Calculated properties

Compound	Space group	System	Method	D(E) averaged from about 0.4 eV below to about 0.4 eV above E_F [states/eV per atom]
NbAu2	P6/mmm	Mo replacing Nb, 1 out of 9	r²SCAN	0.414